Computed values

CrPt₄Zn in No. 123 by DFT (LDA) (remark: not the ground state) → net spin moment 0.02 μ_B/atom